{"formula": "MnGeN₂", "sg": "R-3m, #166", "lab value": "MnGeN2 (Pna21): ordered moment = 3.5 μB (for Mn, 298 K)", "xc": "PBEsol", "remark": "not the ground state", "electronic density of states near the Fermi level (within about 0.4 eV) [states/eV per atom]": 0.521, "maximum site-projected spin moment [Bohr magnetons]": 2.381}
{"formula": "Pd₃GeSe₅", "sg": "R3, #146", "xc": "r2SCAN", "volume per atom [Å³ per atom]": 20.2}
{"formula": "NbW3S7Te", "sg": "P3m1", "xc": "GFN1-xTB (tight binding)", "lowest Γ-point phonon frequency excluding acoustic modes (imaginary reported as negative) [1/cm]": 10.55}
{"formula": "ordered Ba₀.₅Sr₂.₅Au₂Zn₂As₄", "sg": "C2/m, #12", "xc": "r2SCAN", "cell parameter a [angstrom]": 32.68, "cell length b [angstrom]": 4.425, "length of lattice vector c [angstrom]": 7.644, "crystal density [g/cm³]": 6.872, "mean nearest-neighbour distance [angstrom]": 2.738, "β (conventional cell) [deg]": 103.5}
{"formula": "W2Mo2NbCrC6", "sg": "Cm", "case": "-2.4% biaxial strain in the (001) plane", "xc": "PBEsol", "electronic density of states near the Fermi level (within about 0.4 eV) [states/eV per atom]": 0.340, "strain-induced change in total energy [meV per atom]": 29.22, "average in-plane normal stress (+ tensile, − compressive) [GPa]": -20.18}
{"formula": "CaSe₂O₅", "sg": "C2/c, #15", "xc": "r2SCAN", "remark": "doubtful", "conduction-band effective mass [m₀]": 1.77}
{"formula": "FeKO₃", "sg": "R-3, #148", "xc": "HSE06", "ΔHf [eV per atom]": -1.14}
{"formula": "TiNiCo₈Nb₂", "sg": "P3m1, #156", "xc": "SevenNet-0 (machine-learned potential)", "lowest Γ-point phonon frequency excluding acoustic modes (imaginary reported as negative) [1/cm]": 49.36}